r²SCAN on HSE06 geometries run on cubic BN, Be–C defect pair (Be_B–C_N), charge -1, spin 1/2, about C3v symmetry, nucleus: B with 4 N at 1.55 to 1.57 Å, 3.83 Å from the atom with the most spin, mean of 3 alike finished: ¹¹B nuclear quadrupole coupling eQV_zz/h = -0.19 MHz, Voronoi atomic spin population ρ = 0.006 electrons